r²SCAN run on MoGeSi (P3212) finished: ρ = 7.70 g/cm^3, energy relative to competing phases = 101 meV atom⁻¹, cohesive energy per atom = 4.94 eV per atom
r²SCAN run on Li₃Zn₂SbO₆ (C2/m, monoclinic) finished: ρ = 5.32 g/cm^3, energy relative to competing phases = 13 meV atom⁻¹, cohesive energy per atom = 4.15 eV per atom
r²SCAN run on U₂Ga₃Al (P6₃/mmc, hexagonal) finished: ρ = 10.32 g/cm^3, energy relative to competing phases = 19 meV atom⁻¹, cohesive energy per atom = 4.18 eV per atom, density of states at the Fermi level = 0.42 per eV per atom
HSE run on NdCu₃S₃ (R3̄, rhombohedral) finished: ρ = 5.47 g/cm^3, energy relative to competing phases = 6 meV atom⁻¹
rev-vdW-DF2 run on Ba₈Pt₃Ag (R3̄m, rhombohedral) finished: ρ = 5.53 g/cm^3, energy relative to competing phases = 21 meV atom⁻¹, density of states at the Fermi level = 0.77 per eV per atom
r²SCAN run on Nb₂Pd₅Pt₅ (C2/m, monoclinic) finished: ρ = 15.26 g/cm^3, energy relative to competing phases = -7 meV atom⁻¹, cohesive energy per atom = 5.63 eV per atom, density of states at the Fermi level = 0.49 per eV per atom
r²SCAN run on CaSc₂O₄ (Fd3̄m, cubic) finished: ρ = 3.46 g/cm^3, energy relative to competing phases = 25 meV atom⁻¹, cohesive energy per atom = 6.74 eV per atom [measured: CaSc2O4 (Pnma): density 3.89 g/cm³]
r²SCAN run on Sc₆Ru₅Ag (P3̄m1, trigonal) finished: ρ = 7.30 g/cm^3, energy relative to competing phases = 12 meV atom⁻¹, cohesive energy per atom = 5.43 eV per atom, density of states at the Fermi level = 0.50 per eV per atom
r²SCAN run on CaAlO(BO₃) (Ccc2, orthorhombic) finished: ρ = 2.61 g/cm^3, energy relative to competing phases = 10 meV atom⁻¹, cohesive energy per atom = 6.45 eV per atom
r2SCAN+rVV10 run on Sr₂La₂MgTi₃O₁₂ (P1, triclinic) finished: ρ = 5.65 g/cm^3, energy relative to competing phases = 16 meV atom⁻¹, cohesive energy per atom = 6.72 eV per atom
HSE run on CuGeAsTe (R3m, rhombohedral) finished: ρ = 5.71 g/cm^3, energy relative to competing phases = 57 meV atom⁻¹
r²SCAN run on hollandite-type KIr₄O₈ (I4/m, tetragonal) finished: ρ = 9.80 g/cm^3, energy relative to competing phases = 15 meV atom⁻¹, cohesive energy per atom = 5.01 eV per atom, density of states at the Fermi level = 0.31 per eV per atom